Simulation summary

Within HSE06, Zr substituting for Hf (site 1 of 3) in Hf5N4 (space group R-3m) (1 in 20) is found to have a substitutional energy of -0.19 eV.
Within r2SCAN, a Se atom occupying an O lattice site (site 3 of 4) in hexagonal GaYO3 (space group P6_3cm) (site fraction 1/18) is found to have a substitutional energy of 4.36 eV.
A Zn atom occupying an Al lattice site in AlTa2Zr3C2 (space group P3m1) (site fraction 1/4) was studied in PBEsol, where its substitutional energy equals 0.76 eV.
Within r2SCAN, a Sn atom occupying an Al lattice site (site 2 of 2) in D022 Al3Nb (space group I4/mmm) (site fraction 1/27) is found to have a substitutional energy of 1.17 eV.
A S atom occupying a P lattice site (4-fold site) in GaPt7Ca2P3 (space group F222) (site fraction 1/12) was studied in MACE-MPA-0 (machine-learned potential), where its substitutional energy equals 0.32 eV.
A P atom occupying a N lattice site in TaN (space group I4_1md) (site fraction 1/18) was studied in PBEsol, where its substitutional energy equals 2.91 eV.
Within HSE06, a Ge atom occupying a P lattice site (site 1 of 3) in AlB4P3As2 (space group R3m) (site fraction 1/12) (remark: doubtful: it includes the strain energy of another functional's geometry) is found to have a substitutional energy of 1.76 eV.
Ge substituting for As in Cu3AsS4 (space group I-42m) (1 in 4) was studied in HSE06 (remark: doubtful: it includes the strain energy of another functional's geometry), where its substitutional energy equals -0.70 eV.
Within optB88-vdW, Pb substituting for Ni in ZrNi2Si2 (space group I4/mmm) (1 in 10) (remark: doubtful: it includes the strain energy of another functional's geometry) is found to have a substitutional energy of 4.83 eV.
Mg substituting for Ca in CaHfN2 (space group R-3m) (1 in 16) was studied in PBEsol, where its substitutional energy equals 1.00 eV.
Within HSE06, a W atom occupying a Ti lattice site in Fe3Ti2Sc (space group P4/mmm) (site fraction 1/8) is found to have a substitutional energy of 0.39 eV.
A S atom occupying a C lattice site (next to 2 W) in WYC2 (space group Pnma) (site fraction 1/16) was studied in PBEsol, where its substitutional energy equals -1.13 eV.